gas-phase reaction [PbF2]2 → 2 PbF2
functional: a collision-limit estimate on ωB97M(2)//PBE0-D3(BJ)
remark: not checked against measurements
log10 of the upper limit to the high-pressure-limit rate constant (s⁻¹) at 200 °C: -1.0
log10 of the upper limit to the high-pressure-limit rate constant (s⁻¹) at 300 °C: 2.3
log10 of the upper limit to the high-pressure-limit rate constant (s⁻¹) at 400 °C: 4.6

zinc-blende SiGe (F-43m), interstitial H next to interstitial O, an ordered alloy, charge +1, C1 symmetry, local vibrational mode: the highest of 5 found about its light atoms, mainly a stretch of O-H
functional: DFT (r2SCAN)
remark: further local modes may be missing
harmonic vibrational wavenumber: 3416 cm-1
harmonic frequency calculated in the 64-atom host supercell with one k-point: 3410 cm-1
harmonic vibrational frequency of the deuterated defect (H → D): 2487 cm-1
harmonic frequency ω with the defect oxygen atom labeled as ¹⁸O instead of ¹⁶O: 3404 cm-1

m-hafnia, interstitial ruthenium atom ($\mathrm{Ru_{i}}$), charge +2, spin 1, about Ci symmetry, nucleus: Ru with 4 O at 2.00 Å and 2 Hf at 2.56 to 2.57 Å, part of the defect and with the most spin
functional: r2SCAN on HSE06 geometries
remark: transition-metal guests' couplings missed their lab check; the ground state is unsure; the orbital term is left out, and may be large
isotropic HFCC of ¹⁰¹Ru: -28.8 MHz
b(¹⁰¹Ru) [A∥ = a + 2b]: 14.0 MHz

one added water molecule (whole or as two hydroxyls) in amorphous In-Ga oxide (In:Ga = 1:2), at a site beside a void where it rests at charge 0 as two hydroxyls, with O bonded to Ga at 1.85 Å, Ga at 1.87 Å, and O bonded to In at 2.18 Å, In at 2.22 Å, Ga at 2.25 Å, Fermi level at the conduction band minimum, against water vapour
functional: HSE06 (relaxed in HSE06)
remark: a learned potential made the glass; not checked against measurements, and a related check on crystals missed; without dispersion; one site in one model
formation energy of the defect in the 0 charge state: -0.18 eV